Crystal & Space group & Case & Method & Remark & Result \\
\hline
beryllium selenide (BeSe) & P-3m1 & As on the Se site, 1 in 18 & rVV10 & doubtful: the moment doesn't fit the electron count, so bands are partly filled on this k-mesh & net spin magnetic moment per cell 0.554 μB; maximum local spin moment 0.093 μB \\
Cs2InCl5 (cesium indium chloride) & I4mm & Cd on the In site, 1 in 4 & DFT (r2SCAN) & - & net spin magnetic moment per cell 1 μB; maximum local spin moment 0.165 μB \\
Cu2ZnSnSe4 & I-42m & Hf substituting for Cu, 1 in 8 & hybrid DFT (HSE06) & doubtful & net spin magnetic moment per cell 0.250 μB; maximum local spin moment 0.111 μB \\
hexagonal YGaO3 & P63cm & Sr on the Y site (site 1 of 2), 1 in 6 & DFT (r2SCAN) & - & net spin magnetic moment per cell 1 μB; maximum local spin moment 0.249 μB \\
Ca2CdAs2 & Cmc21 & neutral As vacancy (8-fold site), 30-atom cell & DFT (r2SCAN) & - & net spin magnetic moment per cell 1 μB; maximum local spin moment 0.099 μB \\
Ga2Al4P3As3 & P3m1 & Ge on the Ga site (site 1 of 2), 1 in 8 & DFT (r2SCAN) & doubtful: the moment doesn't fit the electron count, so bands are partly filled on this k-mesh & net spin magnetic moment per cell 0.556 μB; maximum local spin moment 0.084 μB \\
Fr2CrSe2 (francium chromium selenide) & Ibam & In on the Cr site, 1 in 6 & hybrid DFT (HSE06) & - & net spin magnetic moment per cell 21 μB; maximum local spin moment 3.862 μB \\
potassium monoferrite (KFeO2) & I-42d & Ag on the K site, 1 in 8 & OFR2 & - & net spin magnetic moment per cell 0.000 μB; maximum local spin moment 3.551 μB \\
NbS2Br2 & - & Te on the Br site in a sheet, 1 in 12 & WC & - & net spin magnetic moment per cell 1 μB; maximum local spin moment 0.623 μB \\
ZnTiNb2O8 (zinc titanium niobium oxide) & P2 & neutral missing Nb atom (4-fold site), 24-atom cell & DFT (r2SCAN) & - & net spin magnetic moment per cell 5 μB; maximum local spin moment 0.987 μB \\
Zn2HfO4 (zinc hafnium oxide) & Imma & neutral missing Zn atom (4-fold site), 28-atom cell & DFT (LDA) & doubtful: the moment doesn't fit the electron count, so bands are partly filled on this k-mesh & net spin magnetic moment per cell 1.51 μB; maximum local spin moment 0.404 μB \\
BaNi4O8 (barium nickel oxide) & R-3m & B on the O site (site 1 of 2), 1 in 16 & hybrid DFT (HSE06) & - & net spin magnetic moment per cell 9 μB; maximum local spin moment 1.650 μB \\
3R-LaCuO2 & - & Mo on the La site, 1 in 13 & PBEsol+U & - & net spin magnetic moment per cell 3 μB \\
In4AlP4Sb & Cm & neutral missing In atom (site 2 of 4), 30-atom cell & DFT-PBEsol & doubtful: the moment doesn't fit the electron count, so bands are partly filled on this k-mesh & net spin magnetic moment per cell 0.778 μB; maximum local spin moment 0.140 μB \\
tilasite (CaMgAsO4F) & - & P on the O site (3-fold site), 6.25% P & DFT (r2SCAN) & - & net spin magnetic moment per cell 1 μB; maximum local spin moment 0.405 μB \\
Ga3Al4BN8 & Cm & neutral B interstitial, 48-atom cell & DFT-PBEsol & - & net spin magnetic moment per cell 1 μB; maximum local spin moment 0.178 μB \\
Cd4Zn4Se7Te & Pm & Au on the Zn site (site 4 of 4), 1 in 8 & r²SCAN+D4 & doubtful: the moment doesn't fit the electron count, so bands are partly filled on this k-mesh & net spin magnetic moment per cell 0.716 μB; maximum local spin moment 0.156 μB \\
Cu3Nb2O8 (copper niobium oxide) & P-1 & Ti on the Nb site, 1 in 4 & r²SCAN+D3(BJ) & not the ground state & net spin magnetic moment per cell 5 μB; maximum local spin moment 0.672 μB \\
Nb4Co5Sb5 & I-4 & neutral Co-on-Sb antisite (9-fold site), 28-atom cell & rev-vdW-DF2 & - & net spin magnetic moment per cell 2 μB; maximum local spin moment 1.562 μB \\
CoFeNiO4 (cobalt iron nickel oxide) & Imma & neutral missing O atom (next to 1 Co, 1 Fe and 2 Ni), 28-atom cell & DFT (r2SCAN) & - & net spin magnetic moment per cell 34 μB; maximum local spin moment 3.783 μB \\
BiTeO3I & P21/c & Pb on the Bi site, 1 in 4 & DFT (LDA) & doubtful & net spin magnetic moment per cell 0.426 μB; maximum local spin moment 0.097 μB \\
GeSiN2O & Pc & C on the N site (site 1 of 4), 1 in 16 & DFT-PBEsol & - & net spin magnetic moment per cell 1 μB; maximum local spin moment 0.438 μB \\
zirconium disulphide (ZrS2) & C2/m & neutral missing S atom (site 2 of 3), 36-atom cell & DFT-PBEsol & doubtful: it relaxed to a cell whose proportions differ from the given one's by over 8% & net spin magnetic moment per cell 0.515 μB; maximum local spin moment 0.062 μB \\
Cu2CdGeTe4 & I-42m & Mn on the Cu site, 1 in 8 & r²SCAN+rVV10 & doubtful: the moment doesn't fit the electron count, so bands are partly filled on this k-mesh & net spin magnetic moment per cell 4.37 μB; maximum local spin moment 4.385 μB \\
strontium orthogermanate (Sr2GeO4) & P21/c & Fe on the Ge site, 1 in 4 & PBEsol+SOC & - & net spin magnetic moment per cell 3.996 μB; maximum local spin moment 2.892 μB; largest orbital moment magnitude on any atom 0.017 μB \\
rhombohedral Ba2BiTaO6 & - & La on the Ta site, 1 in 4 & r²SCAN+D3(BJ)-ATM & doubtful & net spin magnetic moment per cell 2 μB \\
lead(II) squarate (PbC4O4) & I41/amd & neutral missing C atom (2-fold site), 36-atom cell & DFT-PBEsol & - & net spin magnetic moment per cell 2 μB; maximum local spin moment 0.599 μB \\
titanium(II) chloride (TiCl2) & - & vanadium on the Ti site in a sheet, 1 in 12 & DFT (r2SCAN) & - & net spin magnetic moment per cell 1 μB; maximum local spin moment 2.120 μB \\
YSiTe3 & - & neutral missing Y atom in a sheet, 40-atom cell & DFT (LDA) & doubtful: the moment doesn't fit the electron count, so bands are partly filled on this k-mesh & net spin magnetic moment per cell 1.999 μB; maximum local spin moment 0.142 μB \\
germanium disulphide (GeS2) & I-42d & In on the Ge site, 1 in 16 & DFT (LDA) & doubtful: the moment doesn't fit the electron count, so bands are partly filled on this k-mesh & net spin magnetic moment per cell 0.722 μB; maximum local spin moment 0.052 μB \\
CsRbNa2S2 & P4mm & neutral Na vacancy, 48-atom cell & DFT (r2SCAN) & doubtful: the moment doesn't fit the electron count, so bands are partly filled on this k-mesh & net spin magnetic moment per cell 0.683 μB; maximum local spin moment 0.114 μB \\
Cu3Au-type CrPt3 & - & Ca on the Cr site, 1 in 8 & OFR2 & doubtful & net spin magnetic moment per cell 18.74 μB \\